DFT results

Q: What does HSE06-D3(BJ)//r²SCAN+rVV10 give for a neutral Sn atom on Ge's site in H-covered Ge(111) (1.25 nm² simulation cell) (remark: r2SCAN+rVV10 missed its lab check)?
A: The segregation energy from the eighth atomic layer to the top atomic layer (negative if favourable) is 0.11 eV, the segregation energy from the eighth atomic layer to the second atomic layer (negative if favourable) is 0.01 eV, the segregation energy from the eighth atomic layer to the third atomic layer (negative if favourable) is -0.04 eV and the segregation energy from the eighth atomic layer to the fourth atomic layer (negative if favourable) is -0.01 eV.

Q: What does rev-vdW-DF2//r²SCAN+rVV10 give for the reaction H* + H* → H2(g) (recombinative desorption) at the two atoms of one dimer (Si-H and Si-H) on otherwise clean Si0.5Ge0.5(001)-2×1 (2.46 nm² cell) (remark: r2SCAN+rVV10 missed its lab check on barriers; one random arrangement of the alloy)?
A: The E_act is 2.29 eV and the reverse barrier from the adsorbed products is 0.63 eV.